First-principles data

r2SCAN+rVV10 run on glassy SiC₁.₁₇₄ (2.310 g/cm3) (remark: a learned potential made the glass) finished: P = -9.9 GPa